Task: estimate the r²SCAN+rVV10 and r²SCAN result for InAlS3 [Cmc21].
Answer: Fröhlich coupling constant α for electrons 1.04, electron polaron stabilization energy 45 meV, polaronic electron mass 0.65 m₀, α_h 1.66, h⁺ polaron binding energy 74 meV and average LO phonon energy 43 meV

Q: What does r²SCAN+rVV10 and r²SCAN give for Ca2AsI [R-3m]?
A: The Fröhlich coupling constant α for electrons is 1.42, the electron polaron stabilization energy is 37 meV, the polaronic electron mass is 0.58 m₀, the α_h is 2.17, the h⁺ polaron binding energy is 57 meV and the hole effective mass including the polaron correction is 2.1 m₀.

Task: estimate the DFT-r2SCAN result for Ca7NbSi2N9 [P21/m].
Answer: Fröhlich coupling constant α for electrons 2.12, electron polaron stabilization energy 120 meV, polaronic electron mass 1.2 m₀, α_h 2.84, h⁺ polaron binding energy 164 meV and average LO phonon energy 54 meV

Task: estimate the DFT-r2SCAN result for Ag2BiAlS4 [Pmn21, no. 31].
Answer: Fröhlich coupling constant α for electrons 1.07, electron polaron stabilization energy 32 meV, polaronic electron mass 0.65 m₀, α_h 1.29, h⁺ polaron binding energy 40 meV and hole effective mass including the polaron correction 0.99 m₀

Q: What does DFT-r2SCAN give for La2HfSe5 [Pnma]?
A: The Fröhlich coupling constant α for electrons is 1.33, the electron polaron stabilization energy is 30 meV, the polaronic electron mass is 0.93 m₀, the α_h is 1.06, the h⁺ polaron binding energy is 24 meV and the hole effective mass including the polaron correction is 0.52 m₀.

Q: What does DFT-r2SCAN give for K3Na2LiTeO6 [Cc, no. 9]?
A: The Fröhlich coupling constant α for electrons is 3.49, the electron polaron stabilization energy is 147 meV, the polaronic electron mass is 1.0 m₀, the α_h is 13.4 and the average LO phonon energy is 40 meV.

Task: estimate the r²SCAN+rVV10 and r²SCAN result for SrYAgTe2Se [Cmcm, no. 63].
Answer: Fröhlich coupling constant α for electrons 1.29, electron polaron stabilization energy 28 meV, polaronic electron mass 0.70 m₀, α_h 1.14, h⁺ polaron binding energy 25 meV and hole effective mass including the polaron correction 0.50 m₀

Q: What does DFT-r2SCAN give for zinc silicate (Zn2SiO4) [R-3, no. 148]?
A: The Fröhlich coupling constant α for electrons is 1.84, the electron polaron stabilization energy is 118 meV, the polaronic electron mass is 0.55 m₀, the α_h is 5.39, the h⁺ polaron binding energy is 367 meV and the hole effective mass including the polaron correction is 17 m₀.